Calculated properties

Compound; Symmetry; System; Functional; Remark; Result
reaction Ir(C2H4)2(acac)* → Ir(CH3C(O)CC(CH3)O)(C2H4)2* + H* on Ir(211) precovered with 2.2 Si per nm²; -; 1.82 nm² cell, acac: acetylacetonate; rev-vdW-DF2; "this method missed its lab check on clean surfaces' barriers; the clean surface's value is doubtful; it binds differently on the clean surface"; transition-state destabilisation relative to the clean surface, both energies referenced to the gas (positive = less stable) -0.65 eV
α-aluminium oxide; R-3c, No. 167; Zn replacing Al next to F replacing O, charge -1, spin 1/2, about C1 symmetry, nucleus: Zn with 3 O at 1.93 to 2.24 Å and 1 F at 2.06 Å, part of the defect and with the most spin; HSE; "this charge is never the stable one; the isotropic part lacks core polarization"; "⁶⁷Zn principal hyperfine coupling constant (smallest in magnitude) 429 MHz; intermediate-magnitude principal value of the ⁶⁷Zn hyperfine tensor 431 MHz; zinc-67 hyperfine interaction along the principal axis of strongest coupling 452 MHz"
gaseous Rh(chd); -; name: (1,3-cyclohexadiene)rhodium; G0W0@ωB97X-D3(BJ)//ωB97X-D3(BJ); not checked against measurements; "ionization energy of occupied level 13, counted from the highest, degenerate levels grouped 12.7 eV; ionization energy of occupied level 14, counted from the highest, degenerate levels grouped 13.8 eV; ionization energy of occupied level 15, counted from the highest, degenerate levels grouped 14.1 eV; ionization energy of occupied level 16, counted from the highest, degenerate levels grouped 15.3 eV; ionization energy of occupied level 17, counted from the highest, degenerate levels grouped 16.2 eV; ionization energy of occupied level 18, counted from the highest, degenerate levels grouped 16.9 eV"
alpha-quartz silicon dioxide; -; Ga replacing Si next to B replacing Si, lowest formation energy configuration for each q; HSE; "the pair may not be bound; not checked against measurements"; "strain derivative of the defect formation energy, dE_f/dε, for biaxial tension in the (001) plane, q = -2, EF at the VBM 6 meV/%; rate of change of the formation energy with uniaxial-stress tensile strain along [100], q = -2, Fermi energy at the valence band edge, lowest value over orientations -20 meV/%; upper limit over orientations of the formation energy vs. tensile strain slope, uniaxial stress along [100], charge -2, Fermi energy at the valence band edge 27 meV/%"
amorphous In-Ga-Zn oxide (In:Ga:Zn = 3:2:1); -; "In atom (bonded to 4 O and 1 H; to 4 O without the defect; 2.13 Å from the defect) at interstitial H (charge -1; as H on metal; nearest metals Ga at 1.7 Å, In at 2.1 Å, In at 2.1 Å, In at 2.9 Å and Ga at 3.2 Å)"; LAK on r²SCAN geometries; "such values missed their lab check, which had only other elements; a learned potential made the glass; usually not the lowest form at this charge"; ¹¹⁵In nuclear quadrupole coupling constant (C_Q) 269 MHz
hydroxylated wurtzite ZnO(0001), with 5.6 bridging OH per nm²; -; "surface O atom (bonded to H and 2 Zn; accepting an H bond from O; 0.1 Å above the adsorbate-free surface's top heavy atom) beside intact adsorbed SiH2I2, coverage 0.92 per nm²"; HSE06 ΔSCF on r²SCAN+rVV10 geometries; "its lab check passed, but had no case like this; the slab has an unscreened polarization field; the slab's own field lowers the top's lines by roughly 0.2 eV against the substrate's; at best metastable, as a reacted form is lower; a bond of the surface opens"; "O 1s core ionization energy (relative to the vacuum level of the surface with no adsorbate, calibrated using one experimental peak) 534.67 eV; O 1s core-level shift with respect to the substrate line 1.55 eV"
amorphous indium-zinc oxide (5:1 In:Zn); -; In atom (bonded to 6 O at 2.08 to 2.47 Å), non-defective cell, melt-quench realization 3; r²SCAN; "such values missed their lab check, which had only other elements; a learned potential made the glass"; "¹¹⁵In nuclear quadrupole coupling constant (C_Q) -187 MHz; asymmetry parameter of the nuclear quadrupole interaction 0.04"
HfO2; Pca21; F on O's site next to Sc on Hf's site, charge -1, spin 1/2, on the O site with 3 Hf at a mean 2.10 Å, about C1 symmetry, nucleus: Hf with 7 O at 2.04 to 2.26 Å, 3.25 Å from the atom with the most spin; r²SCAN on HSE06 geometries; "this charge is never the stable one; the electron may be partly the host's own"; spin density integrated over the atom's Voronoi cell 0.225 electrons
wurtzite GaN with Mg on 25% of the cation sites and Mo on 8.33% of the cation sites; -; stress-free, one quasi-random Ga32Mg12Mo4N48 cell, uniform polarization reversal through the layered hexagonal structure; r²SCAN+rVV10; "not checked against measurements; an electronic state is unsure; a structure has almost no gap, so the k-mesh may be too coarse"; "switching barrier Eb 254.8 meV per formula unit; end-point energy difference of the switching path (final minus initial) at fixed dopant arrangement 18.3 meV per formula unit"
initially bare diamond(100), with symmetric dimers (2×1), after adsorbing 1.0 HF per nm²; -; removal of one surface atom as CF(g), in-plane supercell area: 1.01 nm2; RPBE//r²SCAN+rVV10; "not checked against measurements; an upper bound; its electronic state is in doubt; r2SCAN+rVV10's magnetism here may be an artefact"; E_removal (easiest site found, any ligands from the surface) 7.74 eV
substitutional C on an O site with added H near the amorphous HfO2/amorphous In3GaZn2O8 interface; -; within non-crystalline In3GaZn2O8, 0.5 Å from interface no. 1; r²SCAN; "one site in one model; one charge is only metastable; the glass itself may hold the carrier; the same calculation in HSE06 missed its lab check"; "E(+2/+1) − EV, with EV of amorphous In3GaZn2O8 1.27 eV; E(+1/0) − EV, with EV of amorphous In3GaZn2O8 1.22 eV"
AlEt3 adsorbed on fluorinated bixbyite In2O3(111), with 3.4 bridging F per nm²; -; 0.56 intact molecules per nm²; ωB97M-V//r²SCAN+rVV10; "not checked against measurements; counts from the monomer, though the vapour can be largely dimers; at best metastable, as a reacted form is lower in r2SCAN+rVV10"; electronic adsorption energy ΔE_ads, exothermic negative -2.30 eV
c-silicon; -; native Si interstitial next to substitutional Au, spin state with total moment 1 μB for defect charge 0 and 0 μB for defect charge -1, metastable form of the defect at charge 0; HISS; "it has rearranged away from the named sites; one charge is never the lowest (negative U); such values missed their lab check"; "photon energy of vertical emission on electron capture at charge 0, if radiative 0.12 eV; vertical optical transition energy for electron ionization at q = -1 0.99 eV; vertical transition energy for radiative hole capture, initial charge state -1 0.44 eV; E_abs for hole photoemission to the valence band from q = 0 (vertical) 1.30 eV"
added oxygen atom in amorphous TaC; -; single supercell, lowest-energy position, d(Ta) = 2.02, 2.02, 2.06 Å; r²SCAN; "a most stable site has a host atom moved to another place, and a lower one may have been missed; a learned potential made the glass"; "vibration frequency of the softest of the three oxygen modes in a static host 216 cm-1; intermediate of the three vibrational eigenfrequencies of the O atom in a static host 451 cm-1; highest of the three O vibrational frequencies with host atoms fixed 677 cm-1"
Au_Hf in a-Hf41Si11N48; -; averaged over sites; PBEsol on r²SCAN geometries; "not checked against measurements; a learned potential made the glass; some hops differ from the host atom's; some hops end in hardly any well; sites were chosen for an easy hop of the host's atom"; vacancy-mechanism activation energy referenced to Hf self-diffusion, ΔEm − Eb with Eb positive for attraction -0.77 eV
interstitial H near the interface of GeO2 on Ge(111); -; 2.9 Å into the Ge from interface 1, bonded to 1 Ge at charge +1, bonded to 1 Ge at charge -1; HSE; "one site in one model; this method missed its lab check"; "0/-1 CTL with respect to the VBM of Ge 0.33 eV; thermodynamic transition level (0/-1), energy below the conduction band minimum of Ge 0.34 eV; E(0/-1) − EV, with EV of amorphous GeO2 3.61 eV; separation between the amorphous GeO2 conduction-band edge and the 0/-1 trap level, EC − Et 1.58 eV"
monoclinic zirconium oxide; P21/c, No. 14; Sr replacing Zr next to Nb replacing Zr, charge -2, spin 1/2, about C1 symmetry, nucleus: Nb with 7 O at 1.94 to 2.29 Å, part of the defect and with the most spin; PBEsol on HSE06 geometries; not checked against measurements; ⁹³Nb quadrupolar coupling constant (CQ) -96.1 MHz
wurtzite aluminum nitride; -; Ti replacing Al next to Sc replacing Al, charge 0, spin 1/2, about Cs symmetry, nucleus: Al with 4 N at 1.88 to 1.91 Å, 3.02 Å from the atom with the most spin; HSE; the isotropic part lacks core polarization; "isotropic ²⁷Al HFCC 25.2 MHz; ²⁷Al dipolar hyperfine coupling b (A∥ = a_iso + 2b) 1.11 MHz"
bare Ti(0001); -; "surface Ti atom (bonded to 9 Ti, and to Cl and W of the adsorbate; 0.1 Å above the adsorbate-free surface's top heavy atom; one of 2 alike) beside the adsorbed product of the step WCl5 → WCl4* + Cl*, coverage 0.84 per nm²"; r²SCAN on r²SCAN+rVV10 geometries; the product may have lower forms; "Ti Bader charge (ground state) 0.37 e; net Bader charge of the core-ionized titanium atom, core-hole charge included -0.28 e"
clean W(110) surface; -; C atom (bonded to 3 H and C) of intact adsorbed BuSH, at a coverage of 0.88/nm²; r²SCAN ΔSCF on r²SCAN+rVV10 geometries; "not checked against measurements; at best metastable, as a reacted form is lower; the hole is probably overscreened in this small cell"; "core-level C 1s binding-energy shift (relative to C bonded to 3 H and C in gaseous BuSH, after adding the adsorbate-free surface's work function) -0.78 eV; final-state (screening) part of the C 1s shift (relative to C bonded to 3 H and C in gaseous BuSH, after adding the adsorbate-free surface's work function) -1.55 eV"
single Co adatom on 1 ML pseudomorphic Au/Ru(0001); -; -; GGA-PBEsol; "not checked against measurements; the added element's arrangement is assumed"; "minimum activation energy for surface diffusion by hopping 0.097 eV; activation energy for adatom exchange with a surface atom 0.934 eV"
the reaction CH3CH2OH* → CH2CH2OH* + H* on Mo(110) precovered with 4.5 N(CH3)2 per nm²; -; 1.12 nm² cell; r²SCAN+rVV10//rev-vdW-DF2; "the same calculation in rev-vdW-DF2 missed its lab check on clean surfaces' barriers; the layer rearranges into a higher form than its reference, and a lower one may exist"; "transition-state energy relative to the adsorbed reactant 0.99 eV; ETS − E(separately adsorbed products) 1.32 eV; transition-state energy referenced to the vapour-phase reactant 0.63 eV"
non-crystalline Ta2O5 with 4.7 surface OH per nm²; -; "reaction O-Hf(NMe2)3* + H2O → O-Hf(NMe2)2(OH)* + HNMe2 (co-reactant's ligand exchange; following O-H* + Hf(NMe2)4 → O-Hf(NMe2)3* + HNMe2; the grafted Hf is bonded to one O and one OH of the surface), 1.27 nm² simulation cell"; RPBE//r²SCAN+rVV10; "not checked against measurements; one patch of a glass that a learned potential made; the starting surface has a lower form"; adsorption energy of the reactant before it reacts (negative values mean binding) -0.13 eV
h-boron nitride; P63/mmc, No. 194; C replacing N next to C replacing B, at the experimental lattice constants, -1 charge state, C_2v symmetry; r²SCAN; -; "bond length r(C–C) in the defect center 1.404 Å; total spin magnetic moment 1 μ_B"
β-ZrF4(100) with one extra ZrF4 unit; -; reaction Zr* + 4 F* + 3 HCOOH(g) → ZrF(HCOO)3(g) + 3 HF(g) at the added Zr atom (originally bonded to 6 F), in-plane supercell area: 1.54 nm2; rev-vdW-DF2//r²SCAN+rVV10; r2SCAN+rVV10 missed its lab check on which materials etch; overall reaction energy, normalised to the number of atoms removed 2.06 eV
aqueous-phase [Cd(C2H3O2)2(H2O)3]; -; "distorted octahedral, singlet, ligand bound by 3 carboxyl O; ligand, in any protonation state: acetate"; B3LYP-D4/C-PCM with no outer waters; -; "O–H bond length of the H with the most positive partial charge 0.971 Å; ZPVE 454.1 kJ/mol; coordination number of Cd 6"
aqueous oxidation of the Si-H bond of SiH-H on an edge of a ten-atom cage cut from silicon and capped with H, as on a (100) face (a cluster model of silicon) by peracetic acid with HF; -; one-step oxidation by 1 molar preassociated etchant with 3 added explicit waters; ωB97M-V/C-PCM//B3LYP-D4; this method missed its lab check; "Gibbs free energy of association of the separated reactants into the reactant complex at 25 °C 37.6 kJ/mol; relative Gibbs free energy of the TS (separated reactants = 0, 25 °C, forms Si-O and H-O, breaks Si-H and O-O, transfers 4 H) 143.4 kJ/mol; free energy of the product complex with respect to the isolated reactants at 25 °C -387.3 kJ/mol"
bulk InF3; R-3c; etch reaction InF3(s) + 2 Htfac(g) → InF(tfac)2(g) + 2 HF(g) (tfac = trifluoroacetylacetonate); RPBE//r²SCAN+rVV10; only r2SCAN+rVV10 has a lab check's verdict; overall reaction energy, normalised to the number of atoms removed 1.31 eV
SiH3N(CH3)2* dissociation to SiH2N(CH3)2* + H* on the (112) face of Si-terminated tetragonal WSi2 carrying 9.6 CO per nm²; -; periodic surface cell of 1.24 square nanometres; r²SCAN+rVV10//rev-vdW-DF2; "the same calculation in rev-vdW-DF2 missed its lab check on clean surfaces' barriers; the layer has a lower arrangement that the search missed; the barrier may be far too high, as the path may not begin at the reactant's lowest pose; the saddle has no imaginary mode on a rigid slab; the surface itself rearranges; counts from the reactant's rearranged layer; the search may have missed a lower arrangement of the layer; may include a further rebuilding of the surface; the layer is metastable"; transition-state destabilisation relative to the clean surface, both energies referenced to the gas (positive = less stable) 1.34 eV
fluorinated (110) surface of rutile SnO2 bearing 9.3 F atoms per nm²; -; reaction Sn* + F* + iPrOH(g) → Sn(OiPr)* + HF(g) at a top Sn atom (originally bonded to 5 O and 1 F), in-plane supercell area: 1.29 nm2; RPBE//r²SCAN+rVV10; "not checked against measurements; a state may be metastable; sensitive to the slab's thickness"; reaction energy for uptake of the ligand 0.61 eV
clean Co(0001) surface; -; "C atom (bonded to H and 2 C, and to 2 Co of the surface; one of 2 alike) of intact adsorbed thiophene, at a coverage of 1.19/nm²"; r²SCAN ΔSCF on r²SCAN+rVV10 geometries; "its lab check passed, but had no case like this; at best metastable, as a reacted form is lower"; C 1s BE (vs. EF, one-point calibration to experiment) 284.60 eV
polar orthorhombic (Pca21) Hf0.5Zr0.5O2 with Lu on 6.25% of the cation sites and compensating vacancies on 1.56% of the O sites; -; (111) film at 0% biaxial strain, one quasi-random Hf15Zr15Lu2O63 cell, uniform polarization reversal through the tetragonal structure; GGA-PBEsol; "not checked against measurements; probably an upper bound"; switching barrier Eb 45.9 meV per formula unit